Simulation summary

| crystal | space group | case | theory | mean atomic volume [Å^3/atom] |
|---|---|---|---|---|
| Cs2K2Mg4SbAs3 | I4mm | +0.75% biaxial strain in the (001) plane | PET-OMAD-S (machine-learned potential) | 30.2 |
| SiTa | Pnma | -0.5% strain applied along the [001] axis | OFR2 | 15.0 |
| MgSnTa2 | P4/mmm | - | optB86b-vdW | 18.8 |
| MgZn3O4 | I-42m | +1% uniaxial strain along [100] | DFT (r2SCAN) | 11.9 |